formula	symmetry	case	theory	result
beta-Si₃N₄	P6₃/m	aluminum replacing silicon next to boron replacing silicon (Al_{Si}–B_{Si}), charge -1, spin 1/2, about Cs symmetry, nucleus: B with 4 N at 1.59 to 1.63 Å, part of the defect, 1.63 Å from the atom with the most spin	HSE06	¹¹B quadrupolar coupling constant C_Q 0.36 MHz; asymmetry parameter η 0.60; atomic spin population (Voronoi partitioning) -0.011 electrons; s-orbital spin population in the atom's PAW sphere -0.004 electrons; net p-electron spin within the atom's projector augmented-wave sphere -0.014 electrons
h-BN	P6₃/mmc	aluminum replacing boron next to aluminum replacing boron (Al_{B}–Al_{B}), at the measured lattice, charge +1, spin 1/2, about C2 symmetry, nucleus: B with 3 N at 1.42 to 1.47 Å, 2.88 Å from the atom with the most spin, mean of 2 alike	r²SCAN on HSE06 geometries	¹¹B quadrupolar coupling constant C_Q 3.80 MHz; atomic spin population (Voronoi partitioning) 0.001 electrons